Simulation summary

| compound | symmetry | method | magnetic moment [Bohr magnetons per atom] |
|---|---|---|---|
| NaZnSb | P4/nmm | r2SCAN+rVV10 | 0.00 |
| CaCuGe | P6_3/mmc | r²SCAN | 0.11 |
| K2Lu2HfO6 | C2/m | r2SCAN+rVV10 | 0.00 |
| As8O11 | P-1 | r²SCAN | 0.00 |
| Zr7Rh3 | P6_3mc | r²SCAN | 0.00 |
| Ga4SnTeSe3 | Pa-3 | r2SCAN+rVV10 | 0.00 |
| IrZnGa2 | Fm-3m | r²SCAN | 0.00 |
| LiRh | Pnma | r2SCAN+rVV10 | 0.00 |
| Rh2MoO6 | P42/mnm | r2SCAN+U | 0.00 |
| ZrSn2O6 | P4_2/mnm | r²SCAN | 0.00 |
| AcAgSb2 | I4/mmm | PBEsol | 0.00 |
| LuSbO3 | R-3 | r2SCAN+rVV10 | 0.00 |
| CuC4N3 | Ima2 | r2SCAN+D4 | 0.00 |
| KCuMnSe2 | I-4m2 | r2SCAN+rVV10 | 0.00 |
| YMoGe | P4/nmm | r²SCAN | 0.13 |
| PbPdO2 | Imma | HSE06 | 0.00 |
| Ba2TaSbO6 | R3 | r²SCAN | 0.00 |
| La2CoCuI | Amm2 | r²SCAN | 0.00 |
| Zr5P3Te4 | P-3m1 | r2SCAN+rVV10 | 0.00 |
| AgAlI4 | Cmcm | r2SCAN+rVV10 | 0.00 |
| CsHBr2 | P4/mmm | PBEsol | 0.00 |
| CsNiCl3-type CsCdBr3 | - | r2SCAN+rVV10 | 0.00 |
| CrSi2 | I4/mmm | PBEsol | 0.00 |
| stannite Cu2HgSiTe4 | I-42m | r2SCAN+rVV10 | 0.00 |